DFT results

Within r2SCAN-D4//ωB97X-D3(BJ), the gas-phase ion-pair formation e⁻ + tBuSH → StBu⁺ (rearranged) + H⁻ + e⁻ (parent molecule: tert-butanethiol) (remark: not checked against measurements) is found to have a thermodynamic threshold (T = 0 K) of 9.18 eV.

Cl⁺ fragment ion production via e⁻ + AsCl$_{2}$Br → AsClBr + Cl⁺ + 2e⁻ in the gas phase was studied in PBE0-D3(BJ)//ωB97X-D3(BJ) (remark: not checked against measurements), where its thermodynamic threshold (T = 0 K) equals 16.10 eV.